gallium zinc oxide (amorphous, 2 Ga per 1 Zn), O atom (neighbours Ga at 1.89 Å (which has 4 O), Ga at 1.92 Å (4 O), Ga at 1.94 Å (4 O); 2.19 Å from the defect) at an O vacancy (charge +2; the missing O was bonded to 3 Ga; nearest metals Ga at 1.7 Å, Ga at 1.9 Å, Ga at 2.5 Å, Ga at 3.3 Å and Zn at 3.3 Å) by HSE06 ΔSCF on r²SCAN geometries (remark: not checked against measurements; a learned potential made the glass; includes a lasting rearrangement of the glass; without the cell's charged background, about 0.2 eV higher per unit of positive charge) => O 1s binding energy relative to the average for oxygen in the defect-free film 0.75 eV
(-111) HfF4 surface, reaction Hf* + 4 F* + HCl(g) → Hf vacancy + HfF3Cl(g) + HF(g) at a top Hf atom (originally bonded to 6 F), 1.78 nm² supercell by HSE06-D3(BJ)//r²SCAN+rVV10 (remark: r2SCAN+rVV10 missed its lab check on which materials etch) => ΔE_overall per atom removed 2.92 eV
gaseous Pt(C9H5F5NO)2 (C9H5F5NO has SMILES [O-]C(=Cc1ccccn1)C(F)(F)C(F)(F)F), from the P21/c crystal, 2 f.u. per primitive cell, hypothetical, assumed isostructural with the Pd analogue by rev-vdW-DF2 => lowest ω_harm 14 cm^-1
wurtzite GaN with Zn on 16.7% of the cation sites and Hf on 16.7% of the cation sites, (0001) film at 0% biaxial strain, one quasi-random Ga32Zn8Hf8N48 cell, lowest unconstrained path found for polarization reversal in 48 formula units by HSE06 on r²SCAN+rVV10 geometries => calculated bandgap (at the transition state) 2.5 eV
clean Mo(110), band of the skeletal bend at CH bonded to two C and Ru (mixed with the bend of CH bonded to two C and Ru; skeletal bend at Ru bonded to five C and four Mo; the higher in wavenumber of 2 such; 2 modes per cell) at the reacting site after the step RuCp2 → Ru(C5H5)* + C5H5*, 1.1 nm² surface cell by PBEsol (remark: not checked against measurements; the product may have lower forms) => per-cell infrared absorption intensity for light polarized normal to the surface 0.2 km/mol
clean Ru(0001), band of the C-C stretch of CH bonded to two C and Ru (mixed with the bend of CH bonded to two C and Ru; the 3rd highest in wavenumber of 3 such; one mode per cell) at the reacting site before the step C5H5* → C5H4* + H* (earlier: Cp is adsorbed alone), 1.0 nm² surface cell by PBEsol => average interatomic distance in the bonds that stretch 1.470 Å
the reaction SiH2I2* → SiHI2* + H* on Co/Si-terminated CoSi(100) precovered with 1.3 iPr-amd per nm², 1.56 nm² cell, iPr-amd: N,N'-diisopropylacetamidinate by harmonic transition-state theory on RPBE//rev-vdW-DF2 (remark: a bond is so stretched that an adsorbate may be little more than its pieces) => log₁₀(k_−1/s⁻¹), reverse step, per site with θ = 1 for each reacting adsorbate, T = 300 °C 6.9
SiO2/Al0.25Ga0.75N (polar faces), N atom (bonded to 1 Al at 1.81 Å and 3 Ga at 1.92 to 2.02 Å; 2.0 Å from the defect's centre; 1.5 Å into the Al0.25Ga0.75N from the interface at the metal face (0001) of Al0.25Ga0.75N) at a Ga dangling bond (backed by three N) (charge 0; spin moment 1 μB; 0.5 Å into the Al0.25Ga0.75N from the interface at the metal face (0001) of Al0.25Ga0.75N) in a stack by HSE06 ΔSCF (remark: atoms' shifts narrowly missed their lab check; one small model of the interface; the mean of any spin-split line) => shift in the nitrogen 1s core-electron binding energy from its mean inside the pristine Al0.25Ga0.75N -0.34 eV